Q: What does r²SCAN give for NbGaBaO5 (C2/c) (remark: elastically unstable)?
A: The volumetric mass density is 5.45 g cm⁻³.

Q: What does r²SCAN give for LaCa5 (P-6m2)?
A: The volumetric mass density is 2.21 g cm⁻³.

Task: estimate the r²SCAN result for WK2O3S (C2/m) (remark: elastically unstable).
Answer: volumetric mass density 3.95 g cm⁻³

Task: estimate the r²SCAN result for RhMg3Ca (P2_1/m) (remark: elastically unstable).
Answer: volumetric mass density 3.15 g cm⁻³

Q: What does r²SCAN give for Y3CF3 (R-3)?
A: The volumetric mass density is 4.99 g cm⁻³.

Task: estimate the r2SCAN+U result for MgFe2AsO4 (C2/c).
Answer: volumetric mass density 5.08 g cm⁻³

Task: estimate the r²SCAN result for CePt (Cmcm).
Answer: volumetric mass density 11.5 g cm⁻³

Task: estimate the r²SCAN result for Cu2AgF8 (I222).
Answer: volumetric mass density 4.51 g cm⁻³